First-principles data

- Y2TiIr4P3 in No. 115: r²SCAN calculated bandgap energy 0.00 eV
- K2(O2)Cl2 in No. 164: HSE06 calculated bandgap energy 3.67 eV
- Ca3EuBi2O in No. 107: r²SCAN+rVV10 calculated bandgap energy 0.14 eV
- Cs2Y2SeS3 in No. 156: r²SCAN+rVV10 calculated bandgap energy 2.20 eV
- Ta2VO6 in No. 136: HSE06 calculated bandgap energy 1.57 eV
- La2Ir4ZnSn3 in No. 115: r²SCAN calculated bandgap energy 0.00 eV
- Cs2Ca(TeO3)2 in No. 166: HSE06 calculated bandgap energy 4.95 eV
- TbErAc2O6 in No. 14: r²SCAN (remark: 4f levels left out) calculated bandgap energy 4.96 eV
- Ti4InC2Se in No. 187: r²SCAN calculated bandgap energy 0.00 eV
- La3ScAl8 in No. 160: r²SCAN calculated bandgap energy 0.00 eV
- La2PtP in R-3m: r²SCAN+rVV10 calculated bandgap energy 0.00 eV
- Sc2Rh5Si in No. 55: r²SCAN calculated bandgap energy 0.00 eV
- ZrTi2AuN in No. 123: r²SCAN calculated bandgap energy 0.00 eV
- C6H15NO2 in No. 2: r²SCAN+rVV10 calculated bandgap energy 5.47 eV
- Pb2BrCl3 in No. 156: r²SCAN+rVV10 calculated bandgap energy 3.04 eV
- Hf3ZrN in Pm-3m: r²SCAN calculated bandgap energy 0.00 eV
- FrCrMo2O8 in No. 164: r²SCAN+U calculated bandgap energy 2.97 eV
- Li3Ca2NpS6 in No. 12: HSE06 calculated bandgap energy 2.06 eV
- Tl3Mn2SnBr9 in No. 164: HSE06 calculated bandgap energy 3.09 eV
- LaAlV2O8 in P-3m1: HSE06 calculated bandgap energy 4.82 eV
- Zr9O2N4 in No. 165: r²SCAN calculated bandgap energy 0.00 eV
- NaCeBrCl4 in No. 12: HSE06 calculated bandgap energy 2.60 eV
- Ti5O8 in No. 1: HSE06 calculated bandgap energy 1.47 eV
- CsTbSnI6 in No. 149: HSE06 (remark: 4f levels left out) calculated bandgap energy 3.43 eV